Within DFT (PBEsol), Ge2Si3C3Sn2 (R3m) (-1% biaxial strain in the (0001) plane) is found to have an average volume per atom of 16.4 Å³ per atom.

SiSn (P-3m1) was studied in PET-OMAD-S (machine-learned potential), where its average volume per atom equals 26.5 Å³ per atom.

BaSrZr₂O₆ (Fm-3m) (ε_biax = +1.6% in the (111) plane) was studied in PET-MAD-S 1.6 (machine-learned potential), where its average volume per atom equals 14.8 Å³ per atom.

ZrWSi2 (Pmmm) (at 3 GPa) was studied in PET-OMat-S (machine-learned potential), where its average volume per atom equals 16.0 Å³ per atom.